With HSE06+BSE, we obtain for monoclinic Bi1 F8 Li5 (space group C2/m) an Eb^exc of the direct-exciton ground state of 2.045 eV, a first bright exciton energy EX of 4.435 eV and a n_BSE(589 nm) of 1.612.